Calculations on intermetallic VMo in Pm-3m with DFT (r2SCAN) yield an elastic stiffness c44 of 39.67 GPa, a VRH Poisson's ratio of 0.380, a longitudinal acoustic velocity (polycrystalline average) of 6.149 km s⁻¹, a transverse sound velocity vt of the polycrystalline aggregate of 2.708 km s⁻¹ and a θD from elastic constants of 374.8 K. With mBEEF, we obtain for Mn2C (manganese carbide) in I4/mcm a net magnetic moment μ of 1.38 μ_B/atom. Calculations on Rb2HgGeSe4 in I-42m (-1% biaxial strain in the (100) plane) with DFT (r2SCAN) yield a lowest zone-centre optic mode frequency (negative when imaginary) of 33.12 cm⁻¹, a relative permittivity εr (electronic contribution, averaged over directions) of 5.303 and a n_avg (long-wavelength limit, mean over directions) of 2.303. Calculations on Ti3Si in Pm-3m with DFT (LDA) (remark: doubtful: the average over energy may be far from the value at the Fermi level itself, and can even change the other way) yield an electronic density of states near the Fermi level (within about 0.2 eV) of 1.269 states/eV per atom. With DFT (r2SCAN), we obtain for K2LiInCl6 (potassium lithium indium chloride) in P-3m1 a relative permittivity εr (electronic contribution, averaged over directions) of 2.633, a n_avg (long-wavelength limit, mean over directions) of 1.623 and an extraordinary minus ordinary refractive index of 0.003. With DFT-PBEsol, we obtain for intermetallic W2IrNi in Pmm2 an electronic density of states near the Fermi level (within about 0.2 eV) of 0.643 states/eV per atom, a Fermi-surface average of vF of 4.302 10⁵ m/s, a shear modulus (VRH average) of 151.2 GPa, a modulus of elasticity (Hill average) of 392.7 GPa, a direction-averaged Drude plasma frequency of 5.304 eV and an orientation-averaged ρλ product of 8.964 10⁻¹⁶ Ω m². With PET-OMat-S (machine-learned potential), we obtain for intermetallic CrPdNi4 in F-43m (on the lattice of WPdNi4) (remark: without LO-TO splitting) a top zone-centre optical mode of 421 cm⁻¹. With optPBE-vdW, we obtain for intermetallic NiCu2 in I4/mmm an average volume per atom of 11.7 Å³/atom.